DFT results

Within vdW-DF2, PtPdAuGa [P4mm] is found to have a formation energy per atom of -0.29 eV atom⁻¹.
iridium monosilicide (IrSi) [P2_1/c, #14] was studied in BEEF-vdW, where its DOS near E_F (about ±0.2 eV) equals 0.104 states/eV per atom.
Within HSE06+D3, C7H4F2Se [P2_1/m, #11] is found to have an average volume per atom of 14.0 Å3/atom.
lead(IV) oxide (PbO2) [I4_1/amd, #141] was studied in PBEsol, where its DOS near E_F (about ±0.2 eV) equals 0.527 states/eV per atom.
U2W [I4/mmm, #139] was studied in PBEsol, where its average volume per atom equals 18.5 Å3/atom.
Within MACE-MPA-0 (machine-learned potential), CsBe4Sb3 [P4/mmm] is found to have an average volume per atom of 23.4 Å3/atom.
AlF2Br [C2/m, #12] was studied in TPSSh, where its computed energy band gap equals 5.57 eV.
Within SCAN, Mg2NiO4 [Imma] (remark: doubtful: it includes the strain energy of another functional's geometry) is found to have a formation energy per atom of -2.18 eV atom⁻¹.